Computed values

Ni4NaK3Si4O14(10-12) [P312] by r²SCAN+U (remark: perhaps lowered by a distortion) => E_surf 0.8 J m-2
Zn2AsCl(110) [I-42d] by r²SCAN+rVV10 => E_surf 0.5 J m-2